First-principles data

1. GeSi5 in Imm2, (100) facet, 7.8 Å film, hydrogen-capped: HSE06 hybrid DFT (remark: doubtful: the k-mesh, or the interpolation on it, may be too coarse) computed E_gap 1.94 eV
2. Ag3Sb in Pmmn, (100) surface, 4.8 Å film: PET-OMat-S (machine-learned potential) surface energy per unit area 0.45 J m-2